hybrid DFT (HSE06) predicts that the H_i defect in α-Al2O3 (R-3c) (charge 0, spin 1/2, about S6 symmetry, nucleus: Al with 6 O at 1.85 to 1.98 Å, 2.77 Å from the atom with the most spin, mean of 6 alike) (remark: this charge is never the stable one; the isotropic part lacks core polarization) has an aluminum-27 A-tensor principal value closest to zero of -1.14 MHz, an intermediate-magnitude principal value of the ²⁷Al hyperfine tensor of -3.09 MHz and a principal ²⁷Al hyperfine coupling of largest magnitude of -3.34 MHz.
hybrid DFT (HSE06) gives the P_Al defect in AlN (charge -1, spin 1/2, about Cs symmetry, nucleus: Al with 4 N at 1.87 to 1.90 Å, 5.81 Å from the atom with the most spin, mean of 2 alike) (remark: this charge is never the stable one; rough, as it's sensitive to the k-mesh; the isotropic part lacks core polarization) an aluminum-27 A-tensor principal value closest to zero of 6.23 MHz, an intermediate-magnitude principal value of the ²⁷Al hyperfine tensor of 6.52 MHz and a principal ²⁷Al hyperfine coupling of largest magnitude of 7.04 MHz.